{"formula": "the transition state of the gas-phase oxidative addition PtCl2(CO)2 + H2S → PtH(SH)Cl2(CO)2", "case": "singlet path", "xc": "ωB97X-D3(BJ)", "S-H distance (breaking bond) [Å]": 1.68, "S-H Mayer bond order (breaking bond)": 0.44, "Pt-S distance (forming bond) [Å]": 2.37, "Pt-S Mayer bond order (forming bond)": 0.71, "Pt-H distance (forming bond) [Å]": 1.67, "Pt-H Mayer bond order (forming bond)": 0.49}